DFT results

Within PBEsol on HSE06 geometries, the tin-beryllium pair (SnGa–BeGa) in β-gallium(III) oxide (charge +1, spin 1/2, on the Ga site with 4 O at a mean 1.84 Å and the Ga site with 6 O at a mean 2.00 Å, about Cs symmetry, nucleus: Be with 3 O at 1.59 to 1.67 Å, part of the defect, 1.95 Å from the atom with the most spin) is found to have a ⁹Be Fermi contact parameter of 2.40 MHz, an axial hyperfine constant (A∥ − a_iso)/2 of the ⁹Be nucleus of -0.66 MHz, a CQ(⁹Be) of 1.03 MHz and a N↑ − N↓ in the atom's Voronoi cell of -0.007 electrons.
Within r²SCAN+rVV10 on rev-vdW-DF2 geometries, an ordered monolayer of the carboxylic acid C19H38O2 (R-COOH → RCOO* + ½ H2, R = octadecyl) on pristine ZrN(100) (remark: this kind of calculation missed its lab check) is found to have a coverage Γ of lowest E per molecule (tested at 3.18, 3.82 and 4.77) of 3.82 molecules/nm².
Within HSE06, a regular As-As bond with added O near the interface of Al2O3 on As-terminated GaAs(001) (1.0 Å into the GaAs from interface 1, the upper As-terminated (001) face of GaAs against Al2O3) (remark: one site in one model; one charge is only metastable; the passivant doesn't stay bonded at the defect; the defect moves or rebonds away from this site; includes a wider rearrangement of the stack; this method missed its lab check) is found to have a (+2/0) charge transition level above the VBM of GaAs of -0.18 eV and a (+1/0) charge transition level above the VBM of GaAs of -0.79 eV.
Within HSE06 on r²SCAN geometries, an In atom (neighbours O at 2.11, 2.16, 2.17, 2.17 and 2.30 Å; H at 1.82 Å; nearest metal Zn at 3.16 Å; 1.82 Å from the defect) at interstitial H (charge -1; as H on metal; nearest metals In at 1.8 Å, Zn at 1.9 Å, Zn at 2.5 Å, Zn at 3.0 Å and Zn at 3.0 Å) in a-In–Ga–Zn–O with cation ratio In:Ga:Zn = 1:3:6 (remark: such values missed their lab check, which had only other elements; a learned potential made the glass; usually not the lowest form at this charge) is found to have a ¹¹⁵In NQCC (C_Q) of -228 MHz and an asymmetry ηQ of the quadrupole coupling tensor of 0.54.
Within optB88-vdW//rev-vdW-DF2, Mo(CO)6 adsorbed on Si-terminated tetragonal MoSi2(112) precovered with 4.8 I per nm² (1.65 nm² cell) (remark: the same calculation in rev-vdW-DF2 missed its lab check on clean surfaces; an adsorbed state may be short-lived; it binds differently on the clean surface) is found to have a ΔE_ads relative to the clean surface (positive = weaker adsorption) of 0.13 eV.
Within BEEF-vdW + harmonic transition-state theory on rescaled rev-vdW-DF2 geometries and vibrations, inward diffusion of B at the Co/Si-terminated CoSi2(110) surface (1.2 B atoms/nm², from its most stable site on the surface to that up to 2.15 Å deep) (remark: not checked against measurements) is found to have a log₁₀(k/s⁻¹) at 200 °C of 8.9, a log₁₀(k/s⁻¹) at 300 °C of 9.6 and a log₁₀(k/s⁻¹) at 400 °C of 10.2.
Within harmonic transition-state theory on optB88-vdW//rev-vdW-DF2, *Ir(CH₂CHCH₂)(CO)₃ → *Ir(CH₂CHCH)(CO)₃ + *H on Ir(111) predosed with oxygen to 7.4 atoms nm⁻² (in-plane cell area 1.61 nm²) (remark: the same calculation in rev-vdW-DF2 missed its lab check on clean surfaces' barriers; the barrier may be far too high, as the path may not begin at the reactant's lowest pose; may be too fast, as any rise to the separated fragments isn't counted) is found to have a log10 of the reactive sticking coefficient at 300 °C, neglecting site blocking by the layer of 0.0.
the aqueous cleavage of the Ge-Ge bond of GeH(OH)2-GeH3 (a cluster model of germanium) by acid hydrolysis with H3O⁺ (3 further explicit waters, etchant at 1 mol/L, an alternative to the lowest path found, associative path) was studied in LC-ωPBE-D3(BJ)/SMD//B3LYP-D4 (remark: this method missed its lab check; probably too high, as the hydronium must stay beside the bond; ωB97M-V's barriers for Ge and SiGe are far above those from measured etch rates), where its Gibbs free energy barrier at 25 °C (largest rise from the reactants or any preceding minimum) equals 210.0 kJ mol⁻¹.
Within r²SCAN ΔSCF on HSE06 geometries, a Si atom (bonded to 2 O at 1.62 to 1.63 Å and 2 N at 1.67 to 1.92 Å; 2.5 Å from the defect's centre; 1.7 Å into the amorphous SiO2 from the interface at the Si face (0001) of 4H-SiC) at an O vacancy (charge +2; 3.9 Å into the amorphous SiO2 from the interface at the Si face (0001) of 4H-SiC) in a stack of nitrided SiO₂ film on the polar 4H-SiC surfaces (remark: atoms' shifts narrowly missed their lab check; one small model of the interface; the frozen core made Si's shifts 12% too large in test molecules; not converged with the cell's size) is found to have a Si 2p core-level shift relative to the same atom in the defect-free structure of 1.25 eV.
Silver incorporated on the germanium sublattice (AgGe) in zinc-blende Ge₀.₅Si₀.₅ (ordered model, q = -1, n_def = 1×10²⁰ cm⁻³, without phonon-carrier scattering) was studied in r²SCAN + T-matrix and Boltzmann transport (remark: this method missed its lab check on dopants that give free carriers; rough, as its electronic state depends on the k-points; the real, disordered material conducts heat much less well; sensitive to a small gap between the defect's levels), where its reduction in lattice thermal conductivity at 300 K equals 76 % and its excess thermal resistivity at 300 K equals 25 m K/kW.
The tin-hafnium pair (SnSi–HfSi) in α-quartz silica (#154) (charge -1, spin 1/2, about C1 symmetry, nucleus: Si with 4 O at 1.59 to 1.64 Å, 3.03 Å from the atom with the most spin) was studied in DD-PBE0 on HSE06 geometries (remark: a lower, rearranged state exists), where its N↑ − N↓ in the atom's Voronoi cell equals 0.001 electrons.
Within r²SCAN, a Ga atom (bonded to 4 O; to 5 O without the defect; 2.40 Å from the defect) at an O vacancy holding one H (charge +1; as H on metal; the missing O was bonded to 3 In and 1 Ga; nearest metals In at 2.3 Å, In at 2.4 Å, Ga at 2.4 Å, In at 2.5 Å and Ga at 2.8 Å) in amorphous In-Ga-Zn oxide (In:Ga:Zn = 2:3:1) (remark: not checked against measurements; a learned potential made the glass; without the cell's charged background, about 0.2 eV higher per unit of positive charge; with the core hole its sign may differ) is found to have an initial-state ΔBE(Ga 1s) vs. the Ga mean in the defect-free film of 0.28 eV and an initial-state Ga 1s core-level shift (CLS) from the same atom's binding energy in the pristine structure of 0.36 eV.